Simulation summary

compound	symmetry	system	theory	remark	calculated gap between filled and empty levels [eV]	net spin moment of the cell [μB]	largest spin moment on one atom [μB]
ordered Si0.5Ge0.5	P1	neutral Ge vacancy (site 3 of 7), 28-site supercell	HSE06	doubtful: the k-mesh, or the interpolation on it, may be too coarse	0.000	0.500	0.102